Q: What does PBE give for Al2Mg2Ca (space group Cm)?
A: The mean distance between the calcium site and the 18 closest atoms is 3.683 angstrom.